We ran PBEsol on rhombohedral Ba3Sb2O8 [R-3m, #166] (remark: without LO-TO splitting) and found that its ω_max(Γ) is 750 cm^-1.